| formula | space group | theory | result |
|---|---|---|---|
| double perovskite AgAsCl6Cs2 | Fm-3m, #225 | PET-MAD-S 1.6 (machine-learned potential) | volume 28.4 Å³/atom |
| GeMgN2 | R-3m, #166 | GGA-PBEsol | hole mass (harmonic mean over directions) 0.693 m_e; shear modulus (Hill average) 153.2 GPa; Young's modulus (Hill average) 366.0 GPa; energy relative to the Pna21 structure 199.4 meV/atom; Poisson's ratio (Hill average) 0.195 |
| AlGaN2 | P4/mmm, #123 | GGA-PBEsol | lowest optical phonon at the zone centre (negative if imaginary) 224.2 cm⁻¹ |
| BGaN2 | P3m1, #156 | DFT-LDA | mean electron effective mass 0.40 m_e |